First-principles data

Compound & Space group & Case & Method & Remark & Result \\
\hline
cubic ScAl & Pm$\bar{3}$m, No. 221 & vacancy-assisted Co migration, on Sc's site, paired with a vacancy of Sc & DFT (r2SCAN) & this method missed its lab check; the whole cell distorts, so it may depend on the cell's size; may not be converged with the cell's size & activation energy of diffusion at a fixed vacancy concentration 1.32 eV \\
zircon (ZrSiO$_4$) & - & Y substitutional on Zr adjacent to the H interstitial, charge -1, spin 1/2, about C1 symmetry, nucleus: Si with 4 O at 1.59 to 1.68 Å, 3.9 Å from the atom with the most spin & hybrid DFT (HSE06) & this charge is never the stable one; the isotropic part lacks core polarization & isotropic ²⁹Si hyperfine coupling a -6.69 MHz; axial ²⁹Si hyperfine coupling b (A∥ = a + 2b) -0.54 MHz \\
reaction Co(tmeda)Cl2* → CoCl2* + tmeda* on Co/Si-terminated CoSi(100) precovered with 10.2 H per nm² & - & 1.56 nm² cell, tmeda: tetramethylethylenediamine & harmonic transition-state theory on rev-vdW-DF2 & this method missed its lab check on clean surfaces' barriers; the barrier may be too high, as the path starts above the reactants' lowest state; only an estimate, as no saddle converged; may be too fast, as any rise to the separated fragments isn't counted & log10 of the forward rate constant in s⁻¹ (200 °C) 8.1; log10 of the forward rate constant in s⁻¹ (300 °C) 9.5; log10 of the forward rate constant in s⁻¹ (400 °C) 10.5; log10 of the reaction probability per collision from the gas (300 °C, if the layer doesn't block it) -0.1 \\
Si3N4 on the polar faces of GaN & - & N atom (bonded to 1 H at 1.02 Å and 3 Ga at 1.92 to 1.95 Å; 3.2 Å from the defect's centre; 1.0 Å into the GaN from the interface at the N face (000-1) of GaN) at a Si dangling bond (backed by three N) with added OH (charge 0; 1.4 Å into the amorphous Si3N4 from the interface at the N face (000-1) of GaN) in a stack & r²SCAN ΔSCF on HSE06 geometries & atoms' shifts narrowly missed their lab check; one small model of the interface & core-level N 1s binding-energy shift (relative to the same atom without the defect) -0.27 eV \\
reaction CoCp2* + O* → Co(Cp)* + cyclo[CH(O)CHCHCHCH]* on Co(0001) & - & - & r²SCAN+rVV10//rev-vdW-DF2 & this method puts whole depositions too far uphill & reaction energy (each species adsorbed separately) -0.95 eV \\
tetragonal Al$_2$SbAs & P$\bar{4}$m2, No. 115 & H substitutional on As, an ordered alloy & hybrid DFT (HSE06) & a charge may not be stable; a further charge may be stable & lowest stable charge -2 e \\
amorphous HfO2 on amorphous InGaZn4O7 & - & Ga atom (bonded to 4 O at 1.82 to 1.93 Å; 2.8 Å from the defect's centre; 0.8 Å into the amorphous InGaZn4O7 from the interface) at an O vacancy (charge +2; 0.6 Å into the amorphous InGaZn4O7 from the interface) in a stack & hybrid DFT (HSE06) & one small model of the interface; includes a wider rearrangement of the stack & intrinsic-atomic-orbital (IAO) charge of Ga (ground state) 0.98 e \\
GaN(10-10), with one F on each top Ga and one H on each top N & - & band of the antisymmetric Ga-N stretch of NH bonded to three Ga (11 modes per cell), 1.0 nm² cell & rev-vdW-DF2 & less sure, as it couples to atoms that were held & harmonic wavenumber (intensity-weighted mean) 580 cm-1 \\
bixbyite Y$_2$O$_3$ exposing an adsorbate-free (111) plane & - & O atom (in CHO2; bonded to C, and to Y of the surface) of reacted HCOOH (split into CHO2 (on Y) and H (on O)), coverage 0.52 per nm² & r²SCAN ΔSCF on r²SCAN+rVV10 geometries & not checked against measurements; other products may be lower & initial-state part of the O 1s shift (relative to O bonded to C in gaseous HCOOH) 0.03 eV \\
bare Ir(111) & - & band of the W-Cl stretch of Cl bonded to W (one mode per cell) at the reacting site after the step WCl5 → WCl4* + Cl*, 1.0 nm² cell & DFT-PBEsol & the product may have lower forms & mean length of the stretching bonds 2.282 Å \\
shorted BaTiO$_3$-based FeCAP (P4mm phase, (001) orientation) with Pt(001) electrodes & - & 17 cation planes thick, ending in BaO, fcc Pt strained to fit the film, abrupt single-domain model, with Pb in place of all the outermost cations at its top interface, polarized toward the top interface, planes counted from the interface that the polarization points away from & r²SCAN+rVV10 & not checked against measurements & mean cation Bader charge in cation plane 13 1.56 e; mean cation Bader charge in cation plane 14 2.29 e; mean cation Bader charge in cation plane 15 1.56 e; mean cation Bader charge in cation plane 16 2.28 e; mean cation Bader charge in cation plane 17 1.28 e \\
dissociation of adsorbed Ti(CH$_3$)Cl$_3$ into adsorbed Ti(CH$_2$)Cl$_3$ and H on the Si-terminated C54-TiSi$_2$(111) surface precovered with 8.8 CH$_3$/nm² & - & 1.36 nm² cell & rev-vdW-DF2 & this method missed its lab check on clean surfaces' barriers; the surface itself rearranges; the layer rearranges into a higher form than its reference, and a lower one may exist; may include a further rebuilding of the surface & energy of the transition state relative to the gas-phase reactant 1.71 eV \\